Compound	Symmetry	Method	Energy relative to the Pm-3n structure [meV/atom]
Cr3Pt	P6_3/mmc, #194	PET-OMat-S (machine-learned potential)	-8.200